DFT results

Calculations on ordered PbS0.5Se0.5 (Pmm2, no. 25) with PET-MAD-S 1.6 (machine-learned potential) yield an energy of formation of -0.69 eV per atom. Calculations on silver metagermanate (Cmc21, no. 36) with DFT-PBE yield an energy of formation of -0.77 eV per atom.